Nb3Rh2Ir [No. 123] by DFT-r2SCAN (remark: metallic, and in good metals electrons carry most of the heat) => Pugh ratio (K/G) 2.77, longitudinal wave velocity 5.56 km s⁻¹, shear sound velocity 2.74 km s⁻¹, average sound velocity 3.08 km s⁻¹, θ_Debye 366 K, lower limit of lattice thermal conductivity 0.98 W m-1 K-1
ScPd3Ga [No. 63] by DFT-r2SCAN => (ρλ)_max (worst transport axis) 19.7 ×10⁻¹⁶ Ω m²